Formula, Space group, Case, Theory, Calculated minimum direct energy gap [eV]
GeSiO₄, #65, on the lattice of SnSiO4, GW (G₀W₀@PBE), 2.906